Compound; Symmetry; Case; Theory; Remark; Formation energy [eV per atom]
C17H15AsO4; P1; -; HSE06+D3(BJ); doubtful: it includes the strain energy of another functional's geometry; -0.14
Ga4 N1 P1 Sb2; #160; -; r²SCAN; -; -0.04
Mo2 S6 Sn1; #156; -; r2SCAN+D3(BJ); -; -0.69
Bi1 In2 P1; #115; -; HSE06; -; -0.11
CsScS2; P63/mmc; -; r²SCAN; -; -2.00
Mo4 Nb2 Ti3; #164; -; TM; doubtful: it includes the strain energy of another functional's geometry; -0.09
HoY2O4I; P4/mmm; -; MACE-MPA-0 (machine-learned potential); -; -3.29
Co2 Nb1 Si4 Ti1; #115; -; r²SCAN; -; -0.32
Cs1 Nd1 O2; #166; -; SevenNet-l3i5 (machine-learned potential); -; -2.52
Ba2TaTiO6; P4/mmm; -; LAK; doubtful: it includes the strain energy of another functional's geometry; -3.36
Ag2 Hg1 Se1 Si1 Te3; #8; ordered Cm structure with 50% unlike-atom pairs; LDA; doubtful: it includes the strain energy of another functional's geometry; 0.01
GaAl2Sb3; P3m1; P3m1 order with 17% unlike pairs; PET-OMat-S (machine-learned potential); -; -0.14
C2 Hf3 N3 Ti2; #160; -; PBEsol; -; -1.53
LuCo; Pm-3m; -; r²SCAN; -; -0.22
Ta2NbB6; R-3m; -; WC; doubtful: it includes the strain energy of another functional's geometry; -0.77
C24H15PF6O8S8; P-1; -; r2SCAN+D3(BJ); -; -0.52